{"formula": "NaAgSe", "sg": "P4/nmm", "xc": "mBJ", "computed band-gap energy [eV]": 1.47}
{"formula": "ordered W0.5Mo0.5O3", "sg": "Pmm2, No. 25", "case": "+2.25% shear strain between [010] and [100]", "xc": "HSE06@PBE", "computed minimum direct band gap [eV]": 2.216}
{"formula": "AuInO2", "sg": "R-3m", "case": "-1% uniaxial strain along [11-20]", "xc": "r2SCAN", "a [Å]": 3.324, "cell length c [Å]": 18.62, "D_calc [g cm⁻³]": 9.676, "avg. NN distance r_NN [Å]": 2.084, "shortest In–X distance (X in the first shell) [Å]": 2.179, "longest In bond length in the first coordination shell [Å]": 2.190}
{"formula": "Nb2CN", "sg": "Imma, No. 74", "xc": "PBEsol", "DOS within ~0.4 eV of E_F [states/eV per atom]": 0.373}
{"formula": "Sr2ZrTiO6", "sg": "Pmm2", "xc": "HSEsol", "computed minimum direct band gap [eV]": 4.385}
{"formula": "β-NaFeO2-type ZnGeN2", "measured": "band gap = 3.2 eV", "xc": "B3LYP", "computed minimum direct band gap [eV]": 3.371}
{"formula": "ordered In0.5Ga0.5P", "sg": "P3m1, No. 156", "xc": "LDA", "minimum optical phonon frequency ω_min at the Γ point (imaginary modes negative) [cm^-1]": 59.77}
{"formula": "MoO2", "sg": "P42/mnm, No. 136", "case": "on the lattice of VO2", "xc": "PBE", "DOS within ~0.2 eV of E_F [states/eV per atom]": 0.477}